When LaZrScSi (Amm2) ((1,1) superlattice) is calculated with r²SCAN, the mean distance from Sc to its 10 nearest neighbours is 3.124 Å.